PET-OMat-S (machine-learned potential) predicts that NiCdLa<sub>4</sub>O<sub>4</sub> [Cmmm] (remark: doubtful: the cell and its end members may not have kept one structure) has a ΔH<sub>mix</sub> relative to La<sub>2</sub>CdO<sub>2</sub> (I4/mmm) and La<sub>2</sub>NiO<sub>2</sub> (I4/mmm) of 16.95 meV/atom.